BaIr₄Ge₆ [I4̄2m, #121], neutral point defect V_Ge (site 1 of 2), 33-atom cell, from the pure elements by hybrid DFT (HSE06) (remark: doubtful: it includes the strain energy of another functional's geometry) => formation energy 1.17 eV
W₂SeTe₃ [Pmc2₁, #26], 2D form, 1 layer by TASK (remark: doubtful) => electron affinity 3.13 eV